DFT results

| Compound | Case | Theory | Density of states N(E) averaged over approximately EF ± 0.2 eV [states/eV per atom] | Fermi velocity averaged over the Fermi surface [10⁵ m/s] | E_strain [meV/atom] | Shear stress [GPa] |
|---|---|---|---|---|---|---|
| beta-MoGe₂ | +3% shear strain between [001] and [100] | rVV10 | 0.306 | 3.758 | 5.545 | 3.756 |